Calculated properties

Q: What does r²SCAN with half a core hole give for an O atom (of a hydroxyl; neighbours Zn at 1.97 Å (which has 4 O), Zn at 2.07 Å (4 O), In at 2.27 Å (5 O); H at 0.969 Å; 0.97 Å from the defect) at interstitial H (charge +1; as a hydroxyl; nearest metals Zn at 2.4 Å, Zn at 2.5 Å, Zn at 2.7 Å, In at 2.8 Å and Zn at 3.0 Å) in amorphous In-Zn-O with In:Zn = 1:3 (spectral broadening 1 eV, measured ZnO peak used as the energy calibration standard) (remark: such values missed their lab check; a learned potential made the glass)?
A: The onset of the O K-edge absorption (where the cross-section reaches 0.25 Mb) is 534.01 eV, the centroid of the O K-edge absorption (over 528 to 548 eV) is 540.07 eV, the peak energy of the O K-edge absorption (1st of 3 peaks) is 536.1 eV, the peak energy of the O K-edge absorption (2nd of 3 peaks) is 538.6 eV and the peak energy of the O K-edge absorption (3rd of 3 peaks) is 544.7 eV.

Task: estimate the HSE06 on r²SCAN geometries result for a Zn atom (neighbours O at 1.94, 2.02, 2.05 and 2.23 Å; H at 1.66 Å; nearest metal In at 2.90 Å; 1.66 Å from the defect) at an O vacancy holding two H (charge 0; as two H on metals; the missing O was bonded to 2 In and 1 Zn; nearest metals Zn at 1.8 Å, In at 1.9 Å, In at 2.4 Å, In at 3.1 Å and Zn at 3.6 Å) in amorphous In-Zn-O with In:Zn = 1:2 (remark: such values missed their lab check; a learned potential made the glass).
Answer: quadrupole coupling C_Q of ⁶⁷Zn -8.3 MHz and field-gradient asymmetry η 0.69

Task: estimate the RPBE//rev-vdW-DF2 result for AlH(CH3)2 adsorbed on Al-terminated NiAl(100) (remark: the same calculation in rev-vdW-DF2 missed its lab check; some starts fell apart, so it may be short-lived).
Answer: adsorption energy (negative if bound) -1.47 eV and formation energy (against Al(s), CH4(g) and H2(g)) 0.34 eV

Task: estimate the PBEsol on HSE06 geometries result for Zr_Al–Zr_Al in wurtzite AlN (charge -1, spin 1/2, about Cs symmetry, nucleus: Zr with 5 N at 2.11 to 2.62 Å, part of the defect and with the most spin) (remark: hardly checked against measurements for such a metal; the orbital term is left out, and may be large; the isotropic part lacks core polarization).
Answer: axial ⁹¹Zr hyperfine coupling b (A∥ = a + 2b) 9.26 MHz

Task: estimate the TASK on r²SCAN geometries result for the F-43m GaSb host with tin incorporated at 3.12% of the antimony lattice positions (5.5×10²⁰ cm⁻³) (periodic doping, neutral charge state, lattice vectors held at pristine r2SCAN+rVV10 values, SOC off) (remark: not checked against measurements).
Answer: number of free holes per dopant 1

Task: estimate the r2SCAN result for Y_Mo in a-Mo₂C (site average) (remark: not checked against measurements; a learned potential made the glass).
Answer: substitution energy (against bulk Y and bulk Mo) 0.83 eV

Q: What does HSE06 give for Ti on B's site in BN [F-43m] (charge -1, spin 1, about Td symmetry, nucleus: N with 3 B at 1.49 Å and 1 Ti at 1.89 Å, 1.89 Å from the atom with the most spin, mean of 4 alike)?
A: The net p spin on the atom (in its PAW sphere) is -0.008 electrons.

Q: What does transition-state theory with Eckart tunneling on PBE0-D3(BJ)//ωB97X-D3(BJ) give for the vapor-phase protolysis CrO₂Cl₂ + CH₃CH(CH₃)OH -> CrO₂(CH₃CH(CH₃)O)Cl + HCl (remark: the same calculation in ωB97M-V missed its lab check on rates)?
A: The log10 of the rate constant in cm³ molecule⁻¹ s⁻¹ (100 °C, high-pressure limit) is -21.6, the log10 of the rate constant in cm³ molecule⁻¹ s⁻¹ (200 °C, high-pressure limit) is -20.3, the log10 of the rate constant in cm³ molecule⁻¹ s⁻¹ (300 °C, high-pressure limit) is -19.5 and the log10 of the rate constant in cm³ molecule⁻¹ s⁻¹ (400 °C, high-pressure limit) is -18.8.